DFT results

We ran DFT-r2SCAN on the (100) surface of BaMgZnGa2 (I-4m2) (6.8 Å film) and found that its specific surface energy is 0.87 J/m².

We ran DFT-r2SCAN on a (001) slab of NbBa2Li3N4 (C2/c) (14.3 Å thin film) and found that its specific surface energy is 0.93 J/m².

When a (10-10) slab of triiron aluminide (Fe3Al) (P6_3/mmc) (8.8 Å thin film) is calculated with DFT-r2SCAN, the specific surface energy is 1.97 J/m².

When a (100) slab of CdCu2SiS4 (I-42m) (10.8 Å thin film) is calculated with DFT-HSE06, the specific surface energy is 0.81 J/m².

When a (010) slab of HgAg2SiS3Te (Cm) (4.0 Å thin film) is calculated with vdW-DF3-opt1 (remark: doubtful: it includes the strain energy of another functional's geometry), the specific surface energy is 0.44 J/m².

When a (100) slab of ordered Cd0.4Hg0.6Te (Imm2) (9.2 Å thin film) is calculated with Stillinger-Weber (force field), the specific surface energy is 0.49 J/m².

When a (101) slab of CoRu4Hf5 (P4/mmm) (9.4 Å thin film) is calculated with r2SCAN+rVV10, the specific surface energy is 3.10 J/m².

When a (110) slab of Pt5Ru3 (P4/mmm) (9.6 Å thin film) is calculated with vdW-DF2 (remark: doubtful: it includes the strain energy of another functional's geometry), the specific surface energy is 1.55 J/m².